Calculated properties

PBEsol predicts that AlIn3N2Sb2 in Amm2, no. 38 has an atomic volume of 22.1 Å^3/atom.